Simulation summary

CuAuSe3S (space group P21/m) by r2SCAN → total magnetic moment per atom 0.00 Bohr magnetons per atom
NaCaPO4 (space group Cmcm) by r2SCAN+U → total magnetic moment per atom 0.00 Bohr magnetons per atom
Cu3NbTe2S2 (space group Cmm2) by r2SCAN → total magnetic moment per atom 0.00 Bohr magnetons per atom
LiTaSe2 (space group R-3m) by HSE06 → total magnetic moment per atom 0.00 Bohr magnetons per atom
HgZnSe2 (space group P3221) by HSE06+D3 → total magnetic moment per atom 0.00 Bohr magnetons per atom
MoAsSe2 (space group P3) by r2SCAN+rVV10 → total magnetic moment per atom 0.00 Bohr magnetons per atom
Tl2NbS2 (space group P63/mmc) by vdW-DF-cx → total magnetic moment per atom 0.00 Bohr magnetons per atom
PtGa (space group Pnma) by r2SCAN → total magnetic moment per atom 0.00 Bohr magnetons per atom